Computed values

crystal; symmetry; case; functional; result
Ag5Cu; P-3m1; -; PBEsol; wavenumber of the lowest-lying optical phonon at the Brillouin zone centre (negative if imaginary) 40.57 cm^-1
ZrS2I2; P-1; nanosheet, 1 layer; r2SCAN+D3(BJ); cleaving energy 0.2 J m-2